First-principles data

WAlS4 (Cmmm); GGA-PBEsol; maximum distance from S to its first-shell neighbors 2.494 Å
BiBr3 (C2/m), +0.5% biaxial strain in the (001) plane; rVV10; lowest zone-center optical phonon frequency (negative if imaginary) 33.29 cm-1
Zr2CoSi2 (C2/m), -1% uniaxial strain along [100]; PET-OMat-S (machine-learned potential); elastic strain energy 1.046 meV atom⁻¹; σ (uniaxial, tension positive) -2.129 GPa
KLi2Sb (Fm-3m); GGA-PBEsol; incompressibility 26 GPa
Al4BP5 (R3m); optB86b-vdW; calculated band-gap energy 1.15 eV
CsKMg2SbAs (Imm2); GGA-PBEsol; formation energy from the elements -0.63 eV atom⁻¹
Ti5Fe (P4/mmm); MACE-MPA-0 (machine-learned potential); formation energy from the elements -0.10 eV atom⁻¹
Sn3S5Se (P3m1), on the lattice of V3S5Se; HSE06+D3(BJ); density of states N(E) averaged over approximately E_F ± 0.2 eV 0.251 states/eV per atom
CaNi3 (R-3m); HSE; lowest zone-center optical phonon frequency (negative if imaginary) -49.39 cm-1
Ag4SnBi (P4/mmm); rMS-RPBEl; density of states N(E) averaged over approximately E_F ± 0.2 eV 0.359 states/eV per atom
CsK2BiF6 (R3), at 3 GPa; CAM-B3LYP; calculated band-gap energy 9.23 eV
MnS2 (R-3m), +1.2% biaxial strain in the (0001) plane; HSE; magnetic moment per atom 1.00 Bohr magnetons per atom